Simulation summary

When the Zn(Ga)-Li(i) complex in β-Ga2O3 (charge +2, spin 1, on the Ga site with 4 O at a mean 1.84 Å, about Cs symmetry, nucleus: Ga with 4 O at 1.83 to 1.86 Å, 3.25 Å from the atom with the most spin) is calculated with DD-PBE0 on HSE06 geometries, the CQ(⁶⁹Ga) is -18.5 MHz and the spin density integrated over the atom's Voronoi cell is -0.004 electrons.

We ran r2SCAN on HSE06 geometries on the F(N)-Mn(Ga) complex in GaN (charge +2, spin 2, about Cs symmetry, nucleus: Ga with 4 N at 1.93 to 1.95 Å, 3.25 Å from the atom with the most spin, mean of 2 alike) and found that its CQ(⁶⁹Ga) is -6.69 MHz and its spin density integrated over the atom's Voronoi cell is 0.014 electrons.

We ran PBEsol on HSE06 geometries on Ga on Al's site next to a vacancy of Al in alpha-Al2O3 in R-3c (charge -1, spin 1, about C1 symmetry, nucleus: Ga with 6 O at 1.81 to 2.19 Å, part of the defect, 6.56 Å from the atom with the most spin) and found that its CQ(⁶⁹Ga) is -16.7 MHz and its spin density integrated over the atom's Voronoi cell is 0.001 electrons.

When the Mg(Zn)-W(In) complex in monoclinic ZnGaInO4 in No. 10 (Ga and Zn ordered in rows, charge +1, spin 1, on the In site with 6 O at a mean 2.19 Å, about C1 symmetry, nucleus: Ga with 5 O at 1.86 to 2.16 Å, 3.6 Å from the atom with the most spin) is calculated with DD-PBE0 on HSE06 geometries (remark: sensitive to the k-mesh), the CQ(⁶⁹Ga) is 16.9 MHz and the spin density integrated over the atom's Voronoi cell is 0.002 electrons.